DFT results

At the PBEsol level, MnNiSe2O8 in P-3m1, trigonal (remark: not the ground state) shows a lowest optical-branch frequency at the BZ center (negative for an imaginary mode) of 61.10 cm^-1. At the r2SCAN level, BaYPt4 in F-43m, cubic shows a lowest optical-branch frequency at the BZ center (negative for an imaginary mode) of 64.19 cm^-1. At the MACE-MPA-0 (machine-learned potential) level, Ni2Ag3Cu2 in C2/m shows a lowest optical-branch frequency at the BZ center (negative for an imaginary mode) of 95.95 cm^-1. According to PET-OMat-S (machine-learned potential), AgAlSTe in I2_12_12_1, orthorhombic has a lowest optical-branch frequency at the BZ center (negative for an imaginary mode) of 18.40 cm^-1. At the rVV10 level, C12Cl8AuN5O3 in C2, monoclinic shows a lowest optical-branch frequency at the BZ center (negative for an imaginary mode) of 18.39 cm^-1. At the PBEsol level, normal spinel Mg2SnO4 in Fd-3m, cubic shows a lowest optical-branch frequency at the BZ center (negative for an imaginary mode) of 145.5 cm^-1, an average electronic part of the relative permittivity of 3.863, a polarization-averaged long-wavelength refractive index of 1.965 and a birefringence (n_e − n_o) of 0.000. According to PET-MAD-S 1.6 (machine-learned potential), Cd6Zn2Se5Te3 in P3m1, trigonal has a lowest optical-branch frequency at the BZ center (negative for an imaginary mode) of 14.76 cm^-1. According to EAM (force field), AuPd4 in R-3m, rhombohedral has a lowest optical-branch frequency at the BZ center (negative for an imaginary mode) of 42.02 cm^-1. According to MACE-MPA-0 (machine-learned potential), Sr3ZnO4 in Pm-3m, cubic has a lowest optical-branch frequency at the BZ center (negative for an imaginary mode) of -221.4 cm^-1. According to PBEsol, YNiAl4Ga2 in R-3m has a lowest optical-branch frequency at the BZ center (negative for an imaginary mode) of 82.93 cm^-1. According to PBEsol, Zn2Ga3AlO8 in R-3m, rhombohedral has a lowest optical-branch frequency at the BZ center (negative for an imaginary mode) of 126.5 cm^-1. According to vdW-DF-C09, IFCl2 in P-1 has a lowest optical-branch frequency at the BZ center (negative for an imaginary mode) of 42.48 cm^-1. According to r2SCAN, SnSi7 in P-4m2, tetragonal (in the unit cell of GeSi7) has a lowest optical-branch frequency at the BZ center (negative for an imaginary mode) of 74.15 cm^-1. According to PET-OMat-S (machine-learned potential), La2Ru3CoPb4 in P-4m2, tetragonal has a lowest optical-branch frequency at the BZ center (negative for an imaginary mode) of 14.68 cm^-1. At the PET-OMat-S (machine-learned potential) level, Ag2MnF6 in C2/m, monoclinic shows a lowest optical-branch frequency at the BZ center (negative for an imaginary mode) of 16.69 cm^-1. According to PBEsol, Cu2ZnBr2I2 in P1, triclinic has a lowest optical-branch frequency at the BZ center (negative for an imaginary mode) of 50.88 cm^-1, an average electronic part of the relative permittivity of 5.394 and a polarization-averaged long-wavelength refractive index of 2.322. According to HSE06, Mo2GaC in R-3m, rhombohedral has a lowest optical-branch frequency at the BZ center (negative for an imaginary mode) of 92.29 cm^-1. According to PBEsol, MgHgZn2S3Se in Cm has a lowest optical-branch frequency at the BZ center (negative for an imaginary mode) of 32.94 cm^-1. According to PET-MAD-S 1.6 (machine-learned potential), BeNa2SiTeSe3 in P1 has a lowest optical-branch frequency at the BZ center (negative for an imaginary mode) of 57.24 cm^-1. At the MACE-MPA-0 (machine-learned potential) level, YLuSi2O7 in C2, monoclinic shows a lowest optical-branch frequency at the BZ center (negative for an imaginary mode) of 101.2 cm^-1. At the r2SCAN level, rutile MgF2 in P4_2/mnm, tetragonal shows a lowest optical-branch frequency at the BZ center (negative for an imaginary mode) of 84.53 cm^-1, an average electronic part of the relative permittivity of 1.951, a polarization-averaged long-wavelength refractive index of 1.397 and a birefringence (n_e − n_o) of 0.013. In experiments on it, the electronic permittivity is 1.9 (rutile), the refractive index is 1.38 (tetragonal, anisotropic) and the size of the birefringence is 0.012 (single crystal, at 589.3 nm). At the PET-OMat-S+D3(BJ) (machine-learned potential) level, Ba2UCu2S5 in C2/m, monoclinic shows a lowest optical-branch frequency at the BZ center (negative for an imaginary mode) of 65.41 cm^-1. At the r2SCAN level, Y3NbO7 in Pnma, orthorhombic shows a lowest optical-branch frequency at the BZ center (negative for an imaginary mode) of 30.18 cm^-1, an average electronic part of the relative permittivity of 4.395 and a polarization-averaged long-wavelength refractive index of 2.096. According to MACE-MPA-0 (machine-learned potential), UGeS in I4/mmm, tetragonal has a lowest optical-branch frequency at the BZ center (negative for an imaginary mode) of 69.34 cm^-1.